{"formula": "La1 Ni4 Si1", "sg": "Cmmm", "case": "neutral vacant Si site, 36 atoms per supercell, pure elements as reference", "xc": "HSE06", "remark": "doubtful: it includes the strain energy of another functional's geometry", "defect formation energy [eV]": 3.29}